QSGW with the vertex run on Br6 Cs2 Pb1 (#225) finished: quasiparticle band gap from QSGW including vertex corrections = 2.62 eV, vertex-corrected QSGW direct band gap = 2.65 eV
QSGW with the vertex run on Ba1 Ga4 O7 (#15) finished: quasiparticle band gap from QSGW including vertex corrections = 6.34 eV, vertex-corrected QSGW direct band gap = 6.37 eV
QSGW with the vertex run on Ca2BiScO6 (P21/c) finished: quasiparticle band gap from QSGW including vertex corrections = 5.31 eV, vertex-corrected QSGW direct band gap = 5.48 eV
QSGW with the vertex run on Se1 Si2 (#63) finished: quasiparticle band gap from QSGW including vertex corrections = 0.90 eV, vertex-corrected QSGW direct band gap = 0.90 eV
QSGW with the vertex run on Ga1 O4 Sc1 Zn1 (#160) finished: quasiparticle band gap from QSGW including vertex corrections = 5.57 eV, vertex-corrected QSGW direct band gap = 5.57 eV
QSGW with the vertex run on BiScO4 (P2/c) finished: quasiparticle band gap from QSGW including vertex corrections = 3.31 eV, vertex-corrected QSGW direct band gap = 3.34 eV
QSGW with the vertex run on scheelite-type BaWO4 finished: quasiparticle band gap from QSGW including vertex corrections = 8.07 eV, vertex-corrected QSGW direct band gap = 8.14 eV
QSGW with the vertex run on orthorhombic Ca2Si finished: quasiparticle band gap from QSGW including vertex corrections = 0.80 eV, vertex-corrected QSGW direct band gap = 0.80 eV [observed: band gap = 0.9 eV (298 K), band gap = 0.9 eV (298 K, from conductivity slope or optical absorption edge, not stated which)]
QSGW with the vertex run on Ga1 O1 (#44) finished: quasiparticle band gap from QSGW including vertex corrections = 4.08 eV, vertex-corrected QSGW direct band gap = 4.13 eV
QSGW with the vertex run on Be2 P4 Pb1 Si1 (#82) finished: quasiparticle band gap from QSGW including vertex corrections = 0.98 eV, vertex-corrected QSGW direct band gap = 1.66 eV
QSGW with the vertex run on Cd2Ge2AsP3 (C2) finished: quasiparticle band gap from QSGW including vertex corrections = 1.38 eV, vertex-corrected QSGW direct band gap = 1.38 eV
QSGW with the vertex run on Ca2 Cl2 O5 Sn2 (#139) finished: quasiparticle band gap from QSGW including vertex corrections = 5.17 eV, vertex-corrected QSGW direct band gap = 5.73 eV